First-principles data

| crystal | case | method | remark | transition-state destabilisation relative to the clean surface, both energies referenced to the gas (positive = less stable) [eV] |
|---|---|---|---|---|
| the reaction Ru(Me-amd)2(CO)2* → Ru(Me-amd)2(CO)* + CO* on Ru(0001) precovered with 5.7 CO per nm² | 1.59 nm² cell, Me-amd: N,N'-dimethylacetamidinate | optB88-vdW//rev-vdW-DF2 | the same calculation in rev-vdW-DF2 missed its lab check on clean surfaces' barriers; the clean surface was searched harder than the layer | 0.46 |
| Al(CH₃)₂Cl* → Al(CH₃)Cl* + CH₃* on the (110) face of NiAl, Al/Ni-terminated, with 1.2 iPr-amd nm⁻² preadsorbed | 1.64 nm² cell, iPr-amd: N,N'-diisopropylacetamidinate | optB88-vdW//rev-vdW-DF2 | the same calculation in rev-vdW-DF2 missed its lab check on clean surfaces' barriers; the barrier may be too high, as the path starts above the reactants' lowest state; the saddle has no imaginary mode on a rigid slab; the clean surface's cell may differ in width | 0.51 |
| the reaction MoO2(acac)2* → MoO2(CH3C(O)CHC(CH2)O)(acac)* + H* on Mo(321) precovered with 1.2 acac per nm² | 1.67 nm² cell, acac: acetylacetonate | r2SCAN+rVV10//rev-vdW-DF2 | the same calculation in rev-vdW-DF2 missed its lab check on clean surfaces' barriers; the clean surface was searched harder than the layer; it binds differently on the clean surface | 1.54 |
| splitting of surface-bound SiCl₄ into adsorbed SiCl₃ and one chlorine adatom on the silicon-terminated (112) face of tetragonal WSi₂ precovered with 7.2 nitrogen atoms per square nanometer | 1.24 nm² surface supercell | RPBE//rev-vdW-DF2 | the barrier may be too high, as the path starts above the reactants' lowest state; the saddle has no imaginary mode on a rigid slab; the surface itself rearranges; the layer rearranges into a higher form than its reference, and a lower one may exist; the clean surface's value is doubtful | 0.97 |
| TiSi₂(111) surface reaction Si₂H₆* → SiH₃SiH₂* + H* (C54 structure, Si-terminated slab, 15.4 at./nm² of preadsorbed F) | 1.36 nm² surface supercell | rev-vdW-DF2 | this method missed its lab check on clean surfaces' barriers; the layer has a lower arrangement that the search missed; the surface itself rearranges; counts from the reactant's rearranged layer; the top may be too high, as its layer is in a higher form than the reactant's; may include a further rebuilding of the surface; it binds differently on the clean surface | 1.80 |
| reaction H2* → 2 H* on Ru/Si-terminated CsCl-type RuSi(110) precovered with 6.2 P per nm² | 0.97 nm² surface supercell | r2SCAN+rVV10//rev-vdW-DF2 | the same calculation in rev-vdW-DF2 missed its lab check on clean surfaces' barriers; it binds differently on the clean surface | 0.98 |
| reaction Si2Cl6* → 2 SiCl3* on Ni/Si-terminated NiSi(111) precovered with 0.6 iPr-dad per nm² | 1.54 nm² cell, iPr-dad: 1,4-diisopropyl-1,4-diazabutadiene | RPBE//rev-vdW-DF2 | only an estimate, as no saddle converged; the clean surface's cell may differ in width; the clean surface's value is doubtful | -0.13 |
| Si₃H₈* dissociation to SiH₃SiH₂* and SiH₃* on Si-precovered, Si-terminated NbSi₂(101̄2) (13.7 added atoms/nm²) | 1.53 nm² surface supercell | optB88-vdW//rev-vdW-DF2 | the same calculation in rev-vdW-DF2 missed its lab check on clean surfaces' barriers; the layer has a lower arrangement that the search missed; it binds differently on the clean surface; the clean surface's value is doubtful | 1.35 |
| the reaction Co(CH2CHCH2)(CO)3* → Co(CH2CHCH)(CO)3* + H* on Co/Si-terminated CoSi(100) precovered with 6.4 Cl per nm² | 1.56 nm² cell | optB88-vdW//rev-vdW-DF2 | the same calculation in rev-vdW-DF2 missed its lab check on clean surfaces' barriers; the barrier may be too high, as the path starts above the reactants' lowest state; the surface itself rearranges; the layer rearranges into a higher form than its reference, and a lower one may exist | 1.46 |
| reaction IrCp(CO)2* → IrCp(CO)* + CO* on Ir(111) precovered with 5.0 O per nm² | 1.61 nm² surface supercell | optB88-vdW//rev-vdW-DF2 | the same calculation in rev-vdW-DF2 missed its lab check on clean surfaces' barriers; it binds differently on the clean surface | 0.97 |
| MoO₂Cl₂* → MoOCl₂* + O* on I-precovered, Si-terminated Mo₃Si(110) (5.9 I/nm²) | 1.35 nm² surface supercell | optB88-vdW//rev-vdW-DF2 | the same calculation in rev-vdW-DF2 missed its lab check on clean surfaces' barriers; the barrier may be far too high, as the path may not begin at the reactant's lowest pose; the saddle has no imaginary mode on a rigid slab; the layer rearranges into a higher form than its reference, and a lower one may exist; it binds differently on the clean surface | 2.25 |
| the reaction Al(C2H5)3* → Al(C2H5)2* + C2H5* on Al-terminated RuAl(100) precovered with 5.6 Cl per nm² | 1.07 nm² cell | rev-vdW-DF2 | this method missed its lab check on clean surfaces' barriers; the search may have missed a lower arrangement of the layer; it binds differently on the clean surface | -0.56 |
| reaction H2* → 2 H* on Si-terminated IrSi(011) (axes b < a < c) precovered with 8.9 Cl per nm² | 1.57 nm² surface supercell | optB88-vdW//rev-vdW-DF2 | the same calculation in rev-vdW-DF2 missed its lab check on clean surfaces' barriers; it binds differently on the clean surface; the clean surface's value is doubtful | -0.22 |
| Al(CH₃)₃(ads) → Al(CH₃)₂(ads) + CH₃(ads) on Al₃Ta(110) (Al termination, Br precoverage 7.2 nm⁻²) | 1.4 nm² surface supercell | optB88-vdW//rev-vdW-DF2 | the same calculation in rev-vdW-DF2 missed its lab check on clean surfaces' barriers; the layer has a lower arrangement that the search missed; the surface itself rearranges; counts from the reactant's rearranged layer; may include a further rebuilding of the surface; it binds differently on the clean surface; the clean surface's value is doubtful | 0.62 |
| reaction RhCp(CO)2* + O* → Rh(CO)2* + cyclo[CH(O)CHCHCHCH]* on Rh(211) precovered with 7.9 O per nm² | 1.78 nm² surface supercell | RPBE//rev-vdW-DF2 | the layer rearranges into a higher form than its reference, and a lower one may exist; the clean surface's cell may differ in width | 3.79 |
| reaction AlH3(N(CH3)3)* → AlH2(N(CH3)3)* + H* on Al/Ir-terminated IrAl(110) precovered with 9.8 F per nm² | 1.02 nm² surface supercell | RPBE//rev-vdW-DF2 | the layer has a lower arrangement that the search missed; the surface itself rearranges; counts from the reactant's rearranged layer; the top may be too high, as its layer is in a higher form than the reactant's; the search may have missed a lower arrangement of the layer; may include a further rebuilding of the surface; the clean surface's value is doubtful | -0.78 |